Calculated properties

When Sn₂SBr₂ (space group P3̄m1, #164) is calculated with r²SCAN+rVV10, the calculated Kane energy of the transition across the least direct gap is 0.56 eV. When BiNiTe (space group P213) is calculated with r2SCAN meta-GGA, the volume is 23 Å³/atom. When MgO is calculated with r2SCAN meta-GGA, the density is 3.60 g/cm³, the energy above competing phases is -1570 meV/atom and the cohesive energy is 5.25 eV/atom. When MgO (Fm-3m) is measured, the density is 3.58 g/cm³ (magnesia) and the cohesive energy is 5.182 eV per atom. When Ba₂CdZn (space group Fm3̄m, #225) is calculated with r²SCAN+rVV10, the formation energy is -0.2 eV/atom. We ran r2SCAN meta-GGA on NbHSeS (space group P6₃mc, #186) and found that its hole mass in the heaviest direction is 1.24 mₑ, its holes' distance to the next band at their edge is 0.52 eV, its electrons' least distance to the next band, among the states near their edge is 0.36 eV, its holes' least distance to the next band, among the states near their edge is 0.20 eV and its mean hole mass within the layers in r2SCAN is 0.79 mₑ. We ran r2SCAN meta-GGA on Li₅Si (space group P6/mmm, #191) and found that its magnetic moment is 0.0 μB/atom. When Zr₂Ni₃Si₄ (space group Cmce, #64) is calculated with r²SCAN, for the best-conducting or the mean polarisation (remark: above a zero of ε1 at 0.75 eV that is too damped to count), the energy of the lowest plasmon for the best-conducting or the mean polarisation is 19.37 eV. We ran r²SCAN+rVV10 on KSbS2 (space group C2/c) and found that its magnetic moment is 0.0 μB/atom. We ran r²SCAN+D4 on LiGa(CN₂)₂ (space group C2/m, #12) and found that its lowest optical vibration at Γ is 186 cm⁻¹ and its highest vibration at Γ, with the longitudinal shift is 2286 cm⁻¹. We ran r2SCAN meta-GGA on HfTi₃CN₃ (space group Pm3̄m, #221) and found that its width of the hyperbolic range of photon energy is 0.00 eV, its chroma C* is 25, its lightness L* is 67, its redness a* is 16, its yellowness b* is 19 and its least plasma energy over polarisations is 6.46 eV. We ran r2SCAN meta-GGA on CsAc(CO₃)₂ (space group C2/c, #15) and found that its volume is 16 Å³/atom. When Se₂S (space group C2, #5) is calculated with rev-vdW-DF2, the magnetic moment is 0.0 μB/atom. We ran r2SCAN meta-GGA on Sc₂Mo₃O₁₂ (space group Ia3̄d, #230) and found that its static dielectric constant is 10. We ran r2SCAN meta-GGA on ThPtPb (space group F4̄3m, #216) and found that its volume is 27 Å³/atom. We ran r2SCAN meta-GGA on NbP₂ (space group C2/m, #12) and found that its highest vibration at Γ, without the longitudinal shift is 440 cm⁻¹, its lowest optical vibration is 175 cm⁻¹ and its root-mean-square frequency of the vibrations is 282 cm⁻¹. We ran r²SCAN+rVV10 on NaSbP2Se6 (space group P21/c) and found that its formation energy is -0.4 eV/atom.